Simulation summary

K<sub>2</sub>S<sub>5</sub>Si<sub>3</sub>Sr<sub>8</sub> (Fmm2, no. 42) | SevenNet-l3i5 (machine-learned potential) | lowest zone-centre optic mode frequency (negative when imaginary) 26.64 cm^-1
Mo<sub>3</sub>N<sub>4</sub>W (P-6m2, no. 187) | PET-OMat-S (machine-learned potential) | lowest zone-centre optic mode frequency (negative when imaginary) 58.04 cm^-1
HfSSe (P3m1, no. 156), sheared by +6.75% between the [1-100] and [0001] axes | rev-vdW-DF2 | lowest zone-centre optic mode frequency (negative when imaginary) 97.24 cm^-1
Pb<sub>2</sub>SSe (R-3m, no. 166) | PET-OMat-S (machine-learned potential) | lowest zone-centre optic mode frequency (negative when imaginary) 31.32 cm^-1
Fe4Co3Mn (Im-3m) | DFT-PBEsol | lowest zone-centre optic mode frequency (negative when imaginary) 171.2 cm^-1
Ge<sub>2</sub>Sc<sub>2</sub>Te<sub>5</sub> (P-3m1, no. 164), ε<sub>biax</sub> = -1.2% in the (0001) plane | rVV10 | lowest zone-centre optic mode frequency (negative when imaginary) 16.78 cm^-1
AlAs<sub>3</sub>B<sub>6</sub>N<sub>4</sub> (Cm, no. 8) | PET-MAD-S 1.6 (machine-learned potential) (remark: doubtful: it relaxed to a cell whose proportions differ from the given one's by over 8%) | lowest zone-centre optic mode frequency (negative when imaginary) 87.33 cm^-1
W2TaN3 (P-6m2) | SevenNet-l3i5 (machine-learned potential) | lowest zone-centre optic mode frequency (negative when imaginary) 68.86 cm^-1
cubic perovskite GeO<sub>3</sub>Ti | DFT-PBEsol | lowest zone-centre optic mode frequency (negative when imaginary) -242.4 cm^-1
TiW4Ru5 (P4/mmm) | PET-OMAD-S (machine-learned potential) | lowest zone-centre optic mode frequency (negative when imaginary) 48.87 cm^-1
CuAu-type GaInP<sub>2</sub> | GFN1-xTB (tight binding) | lowest zone-centre optic mode frequency (negative when imaginary) 69.18 cm^-1
Cs<sub>2</sub>N<sub>2</sub>OZn<sub>3</sub> (P6/mmm, no. 191) | MACE-MPA-0 (machine-learned potential) | lowest zone-centre optic mode frequency (negative when imaginary) -113.0 cm^-1
CuMnP (P-62m, no. 189) | MACE-MPA-0 (machine-learned potential) | lowest zone-centre optic mode frequency (negative when imaginary) 82.71 cm^-1
MgIr2Ge (Fm-3m) | DFT (r2SCAN) | lowest zone-centre optic mode frequency (negative when imaginary) 143.6 cm^-1
AlAsBiIn (R3m, no. 160), same cell size and shape as InAlAsSb | SevenNet-l3i5 (machine-learned potential) | lowest zone-centre optic mode frequency (negative when imaginary) 20.55 cm^-1
As<sub>4</sub>Ge<sub>3</sub> (I-43d, no. 220) | SevenNet-l3i5+D3(BJ) (machine-learned potential) | lowest zone-centre optic mode frequency (negative when imaginary) 25.40 cm^-1
Na2Ga (I4/mcm), on the lattice of Na2Au | MACE-MPA-0 (machine-learned potential) | lowest zone-centre optic mode frequency (negative when imaginary) 44.53 cm^-1
scandium aluminate (R3c, no. 161), at p = 4 GPa | MACE-MPA-0 (machine-learned potential) | lowest zone-centre optic mode frequency (negative when imaginary) 231.6 cm^-1
indium monosulfide, two-dimensional crystal | DFT-PBE | lowest zone-centre optic mode frequency (negative when imaginary) 42.54 cm^-1
Cl<sub>2</sub>Li<sub>5</sub>N (R-3m, no. 166) | PET-MAD-S 1.6+D3(BJ) (machine-learned potential) | lowest zone-centre optic mode frequency (negative when imaginary) 112.4 cm^-1
SnGe3 (P63mc), -0.5% biaxial strain in the (0001) plane | MACE-MPA-0 (machine-learned potential) | lowest zone-centre optic mode frequency (negative when imaginary) 42.71 cm^-1
Si<sub>3</sub>Sn (P3m1, no. 156), +1.6% axial strain along [11-20] at fixed cross-section | PET-OMAD-S (machine-learned potential) | lowest zone-centre optic mode frequency (negative when imaginary) 66.29 cm^-1
GeRu<sub>2</sub>Si (P2<sub>1</sub>, no. 4), uniaxially strained by -1.5% along [010] | PET-OMat-S (machine-learned potential) | lowest zone-centre optic mode frequency (negative when imaginary) 122.2 cm^-1
Bi<sub>2</sub>FeO<sub>6</sub>Ru (R3, no. 146) | MACE-MPA-0 (machine-learned potential) | lowest zone-centre optic mode frequency (negative when imaginary) 75.27 cm^-1